Computed values

With r²SCAN, we obtain for I trapped at a vacancy in W (space group Pm-3n) (the lowest of the inequivalent W sites, vacancies in equilibrium, under 1 bar each of HI and H2, if no compound forms) (remark: not checked against measurements) a log10 of the solubility in I atoms per host atom (100 °C) of -76.7, a log10 of the solubility in I atoms per host atom (400 °C) of -44.9 and a log10 of the solubility in I atoms per host atom (800 °C) of -30.0.
Calculations on interstitial I in RuSi (space group Pm-3m) (I takes a site of Si and pushes that atom out, under 1 bar each of HI and H2, if no compound forms) with RPBE on rescaled r²SCAN geometries (remark: not checked against measurements; the small cell strains the interstitial, raising its energy) yield a log10 of the solubility in I atoms per host atom (100 °C) of -161.8, a log10 of the solubility in I atoms per host atom (400 °C) of -91.7 and a log10 of the solubility in I atoms per host atom (800 °C) of -59.1.
With r²SCAN+rVV10 on rescaled r²SCAN geometries, we obtain for the iodine interstitial in palladium (space group Fm-3m) (p(HI) = p(H<sub>2</sub>) = 1 bar, assuming no compound formation) (remark: not checked against measurements; run without spin, though r2SCAN would give the crystal moments; the small cell strains the interstitial, raising its energy) a log10 of the solubility in I atoms per host atom (100 °C) of -62.1, a log10 of the solubility in I atoms per host atom (400 °C) of -36.5 and a log10 of the solubility in I atoms per host atom (800 °C) of -24.5.
Calculations on the iodine interstitial in iridium oxide (space group P4<sub>2</sub>/mnm) (p(I2) = 1 bar, compound formation neglected) with PBEsol on rescaled r²SCAN geometries (remark: not checked against measurements; the small cell strains the interstitial, raising its energy) yield a log10 of the solubility in I atoms per host atom (100 °C) of -117.0, a log10 of the solubility in I atoms per host atom (400 °C) of -67.2 and a log10 of the solubility in I atoms per host atom (800 °C) of -44.0.